Calculated properties

SrIr2Si2 in I4/mmm, no. 139 was studied in r2SCAN+rVV10, where its net moment equals 0.00 μB per atom. Within r2SCAN+rVV10, ScIrTe in F-43m, no. 216 is found to have a net moment of 0.00 μB per atom.